Computed values

(110) B2 SbU surface, 13.0 Å film by rVV10 → total magnetic moment per atom 1.5 μB per atom
(010) Fe3Si4 surface (space group C2/m), 3.6 Å film by r2SCAN meta-GGA → total magnetic moment per atom 1.1 μB per atom
(001) GeMnSc surface (space group P4/nmm), 13.4 Å film by HSE06 hybrid DFT → total magnetic moment per atom 1.3 μB per atom
(001) Ge6MoV2 surface (space group C222), 13.2 Å film by HSE12s → total magnetic moment per atom 0.5 μB per atom
CoNi2, (001) film, about 10 Å thick, with Si for the outermost Ni by r2SCAN meta-GGA → total magnetic moment per atom 0.8 μB per atom
H6K3Re (space group Fm-3m) by DFT-LDA → total magnetic moment per atom 0.2 μB per atom
Al4Co6Ir4NiPt (space group Fmmm) by HSE06 hybrid DFT → total magnetic moment per atom 0.9 μB per atom
CuNi3Pt2 (space group P4/mmm) by HSE06 hybrid DFT → total magnetic moment per atom 0.7 μB per atom
(100) CoGaMn surface (space group I4mm), 7.4 Å film by HSE12 → total magnetic moment per atom 1.9 μB per atom
Ta2Mn3Si (space group P63/mmc), (10-10) surface, 8.3 Å film by DFT (PBEsol) → total magnetic moment per atom 0.6 μB per atom
CdI2-type Br2V (space group P-3m1), 2D sheet, 4 layers by LAK (remark: not the ground state) → total magnetic moment per atom 1.0 μB per atom
thortveitite-type As2Mn2O7 by HLE17 (remark: not the ground state) → total magnetic moment per atom 0.9 μB per atom
Al5Co2IrNi2 (space group P4mm) by DFT (PBEsol) → total magnetic moment per atom 0.1 μB per atom
AlMnNbRu (space group F-43m) by r2SCAN meta-GGA → total magnetic moment per atom 0.2 μB per atom
AgMg3Sr4, (110)-oriented film, about 11 Å thick (on the ordered crystal's own axes), with Eu for the outermost Sr by r2SCAN meta-GGA → total magnetic moment per atom 1.0 μB per atom
MoO4Zr (space group I4_1/amd) by TM → total magnetic moment per atom 0.3 μB per atom
Ir2Si2U (space group P4/nmm) by TASK (remark: not the ground state) → total magnetic moment per atom 0.5 μB per atom
Co4Ir5 (space group I4/mmm) by optB88-vdW (remark: not the ground state) → total magnetic moment per atom 0.6 μB per atom
W2MoVO8, (010) film, about 10 Å thick (on the ordered crystal's own axes) by DFT (PBEsol) (remark: doubtful) → total magnetic moment per atom 0.0 μB per atom
GeNi5, (100)-oriented film, about 11 Å thick, with Co for the outermost Ni by HSE06 hybrid DFT → total magnetic moment per atom 0.9 μB per atom
(110) C2CrTa surface (space group P4/mmm), 4.3 Å film by HISS (remark: doubtful) → total magnetic moment per atom 0.7 μB per atom
(101) Ga4Mn2Y surface (space group I4/mmm), 4.0 Å film by HSE06 hybrid DFT → total magnetic moment per atom 1.2 μB per atom
CrRh3 (space group I4/mmm) by TASK → total magnetic moment per atom 0.5 μB per atom
MnAu3 (space group P63/mmc), (0001) surface, 7.0 Å film by PBEsol+SOC (remark: not the ground state) → total magnetic moment per atom 1.2 μB per atom
(11-20) corundum-type O3V2 surface, 4.8 Å film by DFT (PBEsol) → total magnetic moment per atom 0.4 μB per atom
(110) Al2FePd surface (space group P4/mmm), 6.2 Å film by BEEF-vdW → total magnetic moment per atom 0.4 μB per atom
Fe3Pt4Ni2 (space group C2/m), (001) surface, 7.6 Å film by DFT (PBEsol) → total magnetic moment per atom 1.4 μB per atom
(11-20) BiCo2O6 surface (space group P-31m), 4.9 Å film by HSE06 hybrid DFT → total magnetic moment per atom 0.3 μB per atom
CrISe (space group Pmmn) by HLE17 → total magnetic moment per atom 1.0 μB per atom
MnGaGe (space group I4/mmm), (001) surface, 17.2 Å film by r2SCAN meta-GGA → total magnetic moment per atom 1.1 μB per atom
Au6Mn2Pd3 (space group C2/m) by DFT (PBEsol) → total magnetic moment per atom 0.8 μB per atom
(11-20) beta-Si2U surface (space group P6/mmm), 6.0 Å film by DFT-LDA → total magnetic moment per atom 0.6 μB per atom